Computed values

O interstitial near the amorphous Al2O3/amorphous InGaZn4O7 interface, 0.6 Å inside amorphous InGaZn4O7 from interface 2, coordinated by 1 In, 1 O and 1 Zn in the 0 charge state and by 1 Al, 2 In and 1 Zn in the -2 state by HSE06 (remark: one site in one model) -> integrated spin density in charge state -1 1 μ_B, nearest-neighbor distance of the O atom, to Al, charge state -1 1.892 angstrom, IAO charge of the O atom, charge state -1 -0.85 e, highest Hirshfeld atomic spin density, on O, q = -1 0.62 μ_B
V_O with 2 added H near the a-Al2O3/a-InGaZnO4 interface, a-Al2O3 side of interface 2, d = 0.4 Å by HSE06 (remark: one site in one model; the passivant doesn't stay bonded at the defect) -> integrated spin density in charge state +4 0.00 μ_B
O vacancy near where SiO2 meets the (11-20) face of 4H-SiC, interface 1, depth 3.1 Å into a-SiO2, 2 silicon neighbors by HSE06 (remark: one site in one model) -> integrated spin density in charge state 0 0.00 μ_B, minimum Si–Si distance across the vacancy (q = 0) 2.39 angstrom
a Si dangling bond (backed by three Si) near the interface of Al2O3/SiO2 on Si(001), 0.5 Å into the Si from interface 1, the upper (001) face of Si against SiO2 by HSE06 (remark: one site in one model) -> integrated spin density in charge state -1 0.00 μ_B, shortest bond distance from the Si atom, to a neighboring Si, charge state -1 2.396 angstrom, IAO charge of the Si atom, charge state -1 -0.32 e
adatom of H on free-standing monolayer WS2 (2H) under 2% biaxial compression by HSE06 (remark: such sites, shapes and spins missed their lab check) -> total magnetic moment (spin only) in charge state +1 0.0 μ_B, d(H–S) to the nearest neighbour at q = +1 1.35 angstrom, height of the H atom above the outermost atomic plane (q = +1) 1.26 angstrom, H Bader charge, charge state +1 0.12 e, total magnetic moment (spin only) in charge state 0 1 μ_B, d(H–S) to the nearest neighbour at q = 0 1.41 angstrom
Sn on Te's site in free-standing monolayer 2H-MoTe2 by HSE06 (remark: such sites, shapes and spins missed their lab check) -> total magnetic moment (spin only) in charge state +1 1 μ_B, d(Sn–Mo) to the nearest neighbour at q = +1 2.98 angstrom, Sn Bader charge, charge state +1 0.35 e, d(Sn–Mo) to the nearest neighbour at q = 0 2.96 angstrom, Sn Bader charge, charge state 0 0.27 e, total magnetic moment (spin only) in charge state -1 1 μ_B
O vacancy whose neighbors include 2 N in place of 2 O, near the interface of a-SiO2 on a-InGaZnO4, a-InGaZnO4 side of interface 1, d = 1.3 Å by HSE06 (remark: one site in one model) -> integrated spin density in charge state 0 0.00 μ_B
hydrogen interstitial (H_i) in the vicinity of the monolayer MoS2/a-HfO2 interface, 0.2 Å deep in the amorphous HfO2 measured from interface #1, number of bonds: 1 to O for charge +1 e, 1 to Hf for charge -1 e by HSE06+D3(BJ) (remark: one site in one model) -> integrated spin density in charge state +1 0.00 μ_B, nearest-neighbor distance of the H atom, to O, charge state +1 0.968 angstrom, IAO charge of the H atom, charge state +1 0.34 e
substitutional defect Y_Mo in an unsupported 2H-MoSe2 sheet one monolayer thick by HSE06 (remark: such sites, shapes and spins missed their lab check) -> total magnetic moment (spin only) in charge state -2 1 μ_B, d(Y–Se) to the nearest neighbour at q = -2 2.70 angstrom, Y Bader charge, charge state -2 1.72 e
an O vacancy near the interface of amorphous ZrO2 on amorphous Al2O3, 3.1 Å into the amorphous Al2O3 from interface 2, at a site bonded to 3 Al by HSE06 (remark: one site in one model) -> integrated spin density in charge state 0 0.00 μ_B, minimum Al–Al distance across the vacancy (q = 0) 2.77 angstrom
As dangling bond (backed by two Ga) with added Cl near the interface of Al2O3 on As-terminated GaAs(001), 0.7 Å beneath the top (001) surface of GaAs, As-terminated, in contact with Al2O3, interface 1 by HSE06 (remark: one site in one model; the passivant doesn't stay bonded at the defect; the defect moves or rebonds away from this site) -> integrated spin density in charge state 0 0.00 μ_B, nearest-neighbor distance of the Cl atom, to Al, charge state 0 2.32 angstrom, IAO charge of the Cl atom, charge state 0 -0.33 e
Sb adsorbed on free-standing monolayer 1T-SnS2 by HSE06 (remark: such sites, shapes and spins missed their lab check) -> total magnetic moment (spin only) in charge state -1 0.0 μ_B, d(Sb–S) to the nearest neighbour at q = -1 2.58 angstrom, height of the Sb atom above the outermost atomic plane (q = -1) 1.10 angstrom, Sb Bader charge, charge state -1 0.60 e
V_N near the SiO2/Si3N4 interface, interface 1, depth 1.1 Å into a-SiO2, 3 silicon neighbors by HSE06 (remark: one site in one model; the defect moves or rebonds away from this site) -> integrated spin density in charge state -1 0.00 μ_B, minimum Si–Si distance across the vacancy (q = -1) 2.94 angstrom
free-standing pentagonal PdSe2 ML with Co on one Pd site by HSE06 (remark: such sites, shapes and spins missed their lab check) -> total magnetic moment (spin only) in charge state +1 2 μ_B, d(Co–Se) to the nearest neighbour at q = +1 2.41 angstrom, Co Bader charge, charge state +1 0.80 e, total magnetic moment (spin only) in charge state 0 1 μ_B, d(Co–Se) to the nearest neighbour at q = 0 2.35 angstrom, Co Bader charge, charge state 0 0.61 e
V_S defect in the vicinity of the interface between hBN and the MoS2 monolayer, distance 1.5 Å from interface 2 into the MoS2 monolayer, site bonded to 3 Mo atoms by HSE06+D3(BJ) (remark: one site in one model; a broken-symmetry spin state) -> integrated spin density in charge state -1 1 μ_B, minimum Mo–Mo distance across the vacancy (q = -1) 3.10 angstrom, highest Hirshfeld atomic spin density, on Mo, q = -1 0.64 μ_B
Mo-site Ta paired with a neighbouring S vacancy in free-standing ML 2H-MoS2 by HSE06 (remark: the spin is unsure; such sites, shapes and spins missed their lab check) -> total magnetic moment (spin only) in charge state +1 2 μ_B
model 3 of the SiO2/Si(001) interface, Si dangling bond (backed by three Si, a centre of the Pb family) with B in place of the Si near the interface, 0.9 angstroms inside the silicon from interface 1 by HSE06 (remark: one site in one model) -> integrated spin density in charge state 0 0.00 μ_B, nearest-neighbor distance of the B atom, to Si, charge state 0 1.984 angstrom, IAO charge of the B atom, charge state 0 -0.51 e
vacant N site near the interface of Si3N4 on both polar faces of GaN, 6.0 Å into GaN from interface 2, N-polarity (000-1) face of GaN touching Si3N4, 4 bonds to Ga by HSE06 (remark: one site in one model) -> integrated spin density in charge state 0 1 μ_B, minimum Ga–Ga distance across the vacancy (q = 0) 2.84 angstrom, highest Hirshfeld atomic spin density, on Ga, q = 0 0.16 μ_B
a Si dangling bond (backed by two N and one O) with added NH2 near the interface of Si4O5N2 on Si(001), 1.9 Å into the amorphous Si4O5N2 from interface 1 by HSE06 (remark: one site in one model) -> integrated spin density in charge state 0 0.00 μ_B
V_O–S complex near the a-Al2O3/a-InGa3Zn2O8 interface, a-InGa3Zn2O8 side of interface 1, d = 0.3 Å by HSE06 (remark: one site in one model) -> integrated spin density in charge state +2 0.00 μ_B, nearest-neighbor distance of the S atom, to O, charge state +2 1.721 angstrom, IAO charge of the S atom, charge state +2 0.09 e
F on Se's site in free-standing monolayer 2H-WSe2 by HSE06 (remark: such sites, shapes and spins missed their lab check) -> total magnetic moment (spin only) in charge state -1 0.0 μ_B, d(F–W) to the nearest neighbour at q = -1 2.20 angstrom, F Bader charge, charge state -1 -0.77 e
vacant N site near the interface of Si3N4 on both polar faces of Al0.25Ga0.75N, 1.2 Å into the amorphous Si3N4 from interface 1, the metal face, (0001), of Al0.25Ga0.75N against Si3N4, at a site bonded to 1 Ga + 2 Si by HSE06 (remark: one site in one model) -> integrated spin density in charge state +1 0.00 μ_B, d_min(Si-Ga) across the vacancy, q = +1 2.87 angstrom
an O vacancy with added F near the interface of amorphous HfO2 on amorphous In2O3, 2.0 Å into the amorphous HfO2 from interface 1 by HSE06 (remark: one site in one model) -> integrated spin density in charge state +1 0.00 μ_B, nearest-neighbor distance of the F atom, to In, charge state +1 2.209 angstrom, IAO charge of the F atom, charge state +1 -0.52 e
Re substituting for Mo in free-standing monolayer MoSi2N4 by HSE06 (remark: such sites, shapes and spins missed their lab check) -> total magnetic moment (spin only) in charge state +1 0.0 μ_B, d(Re–N) to the nearest neighbour at q = +1 2.05 angstrom, Re Bader charge, charge state +1 1.72 e
three-coordinated Si dangling-bond site (all three neighbours Si) near the interface of HfO2/SiO2 on a Si(001) substrate, top interface SiO2/Si(001), no. 1, 0.6 Å on the Si side by HSE06 (remark: one site in one model) -> integrated spin density in charge state +1 0.00 μ_B, shortest bond distance from the Si atom, to a neighboring Si, charge state +1 2.301 angstrom, IAO charge of the Si atom, charge state +1 0.18 e
an O vacancy with added N near the interface of amorphous Al2O3 on bixbyite In2O3(001), 2.4 Å into the bixbyite In2O3 from interface 1 by HSE06 (remark: one site in one model) -> integrated spin density in charge state +2 1 μ_B, nearest-neighbor distance of the N atom, to O, charge state +2 1.351 angstrom, IAO charge of the N atom, charge state +2 -0.32 e, highest Hirshfeld atomic spin density, on N, q = +2 0.61 μ_B
an N vacancy near the interface of pseudomorphic Al0.25Ga0.75N on GaN(0001), 1.6 Å into the GaN from interface 1, the Ga face, (0001), of GaN against Al0.25Ga0.75N, at a site bonded to 4 Ga by HSE06 (remark: one site in one model) -> integrated spin density in charge state -1 0.00 μ_B, minimum Ga–Ga distance across the vacancy (q = -1) 2.67 angstrom
V_O–H complex near the a-HfO2/a-InGa3Zn2O8 interface, a-HfO2 side of interface 1, d = 0.2 Å by HSE06 (remark: one site in one model) -> integrated spin density in charge state +1 0.00 μ_B, nearest-neighbor distance of the H atom, to Hf, charge state +1 2.108 angstrom, IAO charge of the H atom, charge state +1 -0.29 e
interstitial H near the orthorhombic HfO2(100)/amorphous SiO2 interface, 0.8 Å deep in the amorphous SiO2 measured from interface #2, number of bonds: 1 to O for charge +1 e, 2 to Hf for charge -1 e by HSE06 (remark: one site in one model; its depth differs with its charge) -> integrated spin density in charge state -1 0.00 μ_B, nearest-neighbor distance of the H atom, to Hf, charge state -1 1.954 angstrom, IAO charge of the H atom, charge state -1 -0.24 e
Ga vacancy near the interface of Al2O3 on GaN(0001), 1.6 Å into the GaN from interface 2 (N-face (000-1) GaN against Al2O3), site bonded to 4 N by HSE06 (remark: one site in one model; the defect moves or rebonds away from this site) -> integrated spin density in charge state +1 0.00 μ_B, minimum N–N distance across the vacancy (q = +1) 1.13 angstrom
an N vacancy near the interface of Si2N2O on Si(001), 1.7 Å into the amorphous Si2N2O from interface 2, at a site bonded to 3 Si by HSE06 (remark: one site in one model) -> integrated spin density in charge state -1 0.00 μ_B, minimum Si–Si distance across the vacancy (q = -1) 2.37 angstrom
near-interface oxygen vacancy in a-HfO2/a-InGaZnO4, site in the amorphous HfO2 film, 0.8 Å off interface 1, bonds to 1 gallium, 2 hafnium and 1 zinc by HSE06 (remark: one site in one model) -> integrated spin density in charge state +2 0.00 μ_B, d_min(Ga-Zn) across the vacancy, q = +2 3.36 angstrom